Simulation summary

antipolar Pbca-ZrO2 with 6.25% of the host cations replaced by gallium and 1.56% of the oxygen sites left vacant to compensate, on a (001) polar-phase template at -3% epitaxial strain, in its own energetically favored orientation, one Zr30Ga2O63 quasirandom configuration by HSE06 on r²SCAN+rVV10 geometries (remark: not checked against measurements) => calculated Eg (counting any defect levels) 5.12 eV
amorphous In-Zn oxide (In:Zn = 2:1), O atom (bonded to 2 In and 2 Zn at 1.95 to 2.18 Å), defect-free, quenched sample 7 by r2SCAN meta-GGA (remark: such values missed their lab check; a learned potential made the glass) => oxygen-17 quadrupolar coupling C_Q 3.03 MHz, quadrupolar asymmetry 0.27
single W adatom on Ru(0001) with 0.25 ML Pb substituted into the top layer by r²SCAN+rVV10 (remark: this method missed its lab check on metal adatoms; the adatom is metastable, as it's lower once it enters or rearranges the surface; the program warned about an electronic state; the slab's magnetism may be an artefact; the added element's arrangement is assumed) => adatom adsorption energy E_ads (gas-phase atom as zero, negative if bound) -6.088 eV
H/diamond(111) (one H on each outermost C), band of the antisymmetric C-H stretch of CH3 bonded to N (the higher in wavenumber of 2 such; 3 modes per cell) at the reacting site after the step C-H* + Hf(NMe2)4 → C-Hf(NMe2)3* + HNMe2, slab model with a cell area of 0.9 nm² by r²SCAN+rVV10 (remark: not checked against measurements; the product may have lower forms) => infrared intensity per cell for polarization perpendicular to the surface 10 km/mol
ZnInGaO4 [R3m], Na on Ga's site by HSE06 hybrid DFT => off-center displacement of Na (charge state 0) 0.05 Å
the aqueous cleavage of the Y-O bond of YCl2(H2O)-OY(OH)2(H2O) (a cluster model of Y2O3) by H3PO4, 3 further explicit waters, etchant at 1 mol/L, a path on which the metal first binds the new group by ωB97M-V/SMD//B3LYP-D4 (remark: this method missed its lab check; the change with temperature is unreliable; the metal has fewer neighbors than in many solids, so may react far more easily than its film; the metal may hold too few waters; ωB97M-V's barriers on metals are below measured ones; forms with a further bridge, which can be much lower, were left out) => log10 of the reaction rate per bond in 1/s from the Eyring equation at 80 °C with 1 M etchant 5.3, log10 of the reaction rate per bond in 1/s from the Eyring equation at 160 °C with 1 M etchant 6.5
single interstitial Li atom in a-HfO2, in charge state +1, mean value across supercells by r2SCAN meta-GGA (remark: a learned potential made the glass) => Bader charge of Li in the initial-state minimum before the hop 0.89 e, total spin magnetic moment at the initial NEB endpoint 0.0 μB, minimum Li–neighbour separation at the beginning of the migration path 1.89 Å, initial-state strain energy of the glass matrix for migration 0.68 eV
aqueous-phase reaction of H2O with Si(OH)3-SiF3 (Si cluster model) that breaks the Si-Si bond, alt. to lowest path found, associative mechanism, pure H₂O, 3 additional explicit H₂O by LC-ωPBE-D3(BJ)/SMD//B3LYP-D4 (remark: this method missed its lab check) => free energy of activation ΔG_act (25 °C, max. rise from reactants or any prior minimum) 68.9 kJ mol⁻¹